Computed values

* KMgSb (space group P4/nmm), (100) face, 9.7 Å slab: GGA-PBE mean distance to the nearest neighbour 3.078 Å, distance between the film's outermost nuclei 7.401 Å, shortest distance between two atoms 2.784 Å
* Mg₃Au (space group P6₃/mmc), (0001) face, 8.5 Å slab: GGA-PBE mean distance to the nearest neighbour 2.785 Å, distance between the film's outermost nuclei 6.948 Å, shortest distance between two atoms 2.722 Å
* tantalum nitride, (10-10) film, approximately 8 Å thick, with Nb on the outermost Ta sites: GGA-PBE mean distance to the nearest neighbour 2.092 Å, height between the outermost atoms 5.651 Å, distance from a replaced site to the nearest atom of the rest of the film 2.076 Å
* TiMoSi₂ (space group Pmn2₁), (100) face, 3.9 Å slab: r2SCAN meta-GGA mean distance to the nearest neighbour 2.495 Å, distance between the film's outermost nuclei 2.282 Å, shortest distance between two atoms 2.486 Å
* ordered Sn₀.₅Ge₀.₅Sb (space group R3m), (112̄0) face, 9.7 Å slab: GGA-PBEsol mean distance to the nearest neighbour 2.724 Å, distance between the film's outermost nuclei 7.567 Å, shortest distance between two atoms 2.668 Å
* chalcopyrite silver gallium sulfide (space group I4̄2d), (110) face, 10.0 Å slab: GGA-PBEsol mean distance to the nearest neighbour 2.300 Å, distance between the film's outermost nuclei 9.057 Å, shortest distance between two atoms 2.168 Å
* ordered Mg₀.₅Zn₀.₅O (space group Cm), (010) face, 6.5 Å slab: GGA-PBEsol mean distance to the nearest neighbour 1.907 Å, distance between the film's outermost nuclei 5.011 Å, shortest distance between two atoms 1.855 Å
* fluorite-type CoSi2 (space group Fm-3m), (110) surface, 9.5 Å film: GGA-PBE mean distance to the nearest neighbour 2.306 Å, distance between the film's outermost nuclei 7.591 Å, shortest distance between two atoms 2.304 Å
* NiCu₂Al (space group R3̄m), (112̄0) face, 3.9 Å slab: GGA-PBEsol mean distance to the nearest neighbour 2.431 Å, distance between the film's outermost nuclei 3.009 Å, shortest distance between two atoms 2.205 Å
* GeSiO4 (space group P21), (100) surface, 4.3 Å film: r2SCAN meta-GGA mean distance to the nearest neighbour 1.644 Å, distance between the film's outermost nuclei 2.326 Å, shortest distance between two atoms 1.596 Å
* hafnium carbide, (001) film, approximately 14 Å thick, with Nb on the outermost Hf sites: GGA-PBEsol mean distance to the nearest neighbour 2.194 Å, height between the outermost atoms 11.41 Å, distance from a replaced site to the nearest atom of the rest of the film 2.037 Å
* ordered PtS₀.₅Se₁.₅ (space group Pm), sheet, 1L: rev-vdW-DF2 mean distance to the nearest neighbour 2.465 Å, height between the outermost atoms 2.737 Å, lattice constant a 3.668 Å, lattice constant b 6.355 Å
* beta-Ge3N4 (space group P63/m), (0001) surface, 4.7 Å film: GGA-PBE mean distance to the nearest neighbour 1.802 Å, distance between the film's outermost nuclei 3.831 Å, shortest distance between two atoms 1.744 Å
* WTiN₂ (space group P3̄m1), (101̄0) face, 4.9 Å slab: GGA-PBE mean distance to the nearest neighbour 2.051 Å, distance between the film's outermost nuclei 3.682 Å, shortest distance between two atoms 1.978 Å
* CaPbS₂ (space group R3̄m), (112̄0) face, 6.1 Å slab: GGA-PBEsol mean distance to the nearest neighbour 2.788 Å, distance between the film's outermost nuclei 3.957 Å, shortest distance between two atoms 2.758 Å
* NbWSi₄, (100) film, ~8 Å slab cut parallel to {001} of the tetragonal parent structure, with As occupying the outermost Si sites: GGA-PBEsol mean distance to the nearest neighbour 2.629 Å, height between the outermost atoms 6.834 Å, distance from a replaced site to the nearest atom of the rest of the film 2.651 Å